Simulation summary

Formula; Case; Functional; Remark; Reaction enthalpy at 298 K [kJ/mol]; Entropy change of the reaction at 298 K and 1 bar [J/(mol K)]
gas-phase reaction Al(hfac)(CH3)2 → Al(hfac)(CH3) + CH3; hfac: hexafluoroacetylacetonate; PBE0-D3(BJ); not checked against measurements; 247.6; 154